{"formula": "Si(100)-(2×1):Cl with one Cl per dimer atom", "case": "reaction SiH3Cl → SiH3* + Cl* (opening one of the surface's Si-Si bonds), 1.18 nm² supercell", "xc": "ωB97M-V//r2SCAN+rVV10", "remark": "r2SCAN+rVV10 missed its lab check on barriers", "activation barrier (from the adsorbed state) [eV]": 2.95, "transition-state energy (relative to the separated reactants) [eV]": 2.72}
{"formula": "clean Ru(0001)", "case": "reaction C5H14NSi* + H2 → SiMe3(NMe2) + H* at a full inhibitor layer of (dimethylamino)trimethylsilane (bound by SiMe3(NMe2) → SiC5H14N* + ½ H2; 1.9 per nm²), A = 1.57 nm², P = 10 Pa", "xc": "transition-state theory on optB88-vdW//r2SCAN+rVV10", "remark": "r2SCAN+rVV10 missed its lab check on layers' densities and losses; a barrierless path may exist; includes a rearrangement of the surface; the adsorbed molecule has a nearly broken bond; the loss may only thin the layer", "log10 of the net rate per site in s⁻¹, ignoring competing reactions (150 °C)": 1.7, "log10 of the net rate per site in s⁻¹, ignoring competing reactions (250 °C)": 2.4, "log10 of the net rate per site in s⁻¹, ignoring competing reactions (350 °C)": 2.5, "log10 of the net rate per site in s⁻¹, ignoring competing reactions (450 °C)": 2.6}